DFT results

crystal	symmetry	case	functional	remark	result
diamond cubic Si	-	gold substitutional complexed with a carbon interstitial defect, charge 0, spin 3/2, about Cs symmetry, nucleus: Si with 3 Si at 2.38 to 2.39 Å and 1 Au at 2.53 Å, 5.66 Å from the atom with the most spin	DD-PBE0 on HSE06 geometries	a state with opposed spins is lower; the ground state is unsure	site spin magnetisation (Voronoi-cell integration) 0.073 electrons
monoclinic HfO2	P21/c	Al on Hf's site next to a vacancy of O, charge +2, spin 1/2, on the O site with 3 Hf at a mean 2.08 Å, about C1 symmetry, nucleus: Hf with 7 O at 2.03 to 2.26 Å, 4.32 Å from the atom with the most spin	DD-PBE0 on HSE06 geometries	-	site spin magnetisation (Voronoi-cell integration) 0.003 electrons
4H-SiC	-	fluorine-on-carbon substitution complexed with a carbon vacancy, 4H polytype, charge +2, spin 1/2, on the quasi-cubic site of C and the quasi-cubic site of C, about C1 symmetry, nucleus: Si with 4 C at 1.88 to 1.89 Å, 6.26 Å from the atom with the most spin	PBEsol on HSE06 geometries	-	site spin magnetisation (Voronoi-cell integration) 0.014 electrons
zinc-blende Si0.5Ge0.5	-	silicon vacancy complexed with a hydrogen interstitial defect, an ordered alloy, charge -1, spin 1, about C3v symmetry, nucleus: Ge with 4 Si at 2.40 Å, 4.06 Å from the atom with the most spin, mean of 3 alike	DD-PBE0 on HSE06 geometries	-	site spin magnetisation (Voronoi-cell integration) 0.025 electrons
alpha-quartz SiO2	P3221	oxygen–silicon divacancy, charge -1, spin 1/2, about C1 symmetry, nucleus: Si with 4 O at 1.60 to 1.62 Å, 6.52 Å from the atom with the most spin	PBEsol on HSE06 geometries	-	site spin magnetisation (Voronoi-cell integration) 0.002 electrons
beta-Si3N4	P63/m	antimony-on-nitrogen substitution, charge -1, spin 1/2, on the N site with 3 Si at a mean 1.74 Å, about Cs symmetry, nucleus: Si with 3 N at 1.76 to 1.83 Å and 1 Sb at 2.36 Å, with the most spin	HSE06	this charge is never the stable one	site spin magnetisation (Voronoi-cell integration) 0.339 electrons; net s-electron spin within the atom's projector augmented-wave sphere 0.051 electrons; p-orbital spin population in the atom's PAW sphere 0.086 electrons; atomic d spin population ρd (PAW sphere) 0.035 electrons